Computed values

- ZnC₄H₂O₄·2H₂O [No. 14]: HSE06 computed least direct gap 4.13 eV
- Co₂AlGe₂ [No. 156]: r2SCAN density 7.35 g/cm³, cohesive energy 4.37 eV/atom, states at Fermi level 0.30 per eV per atom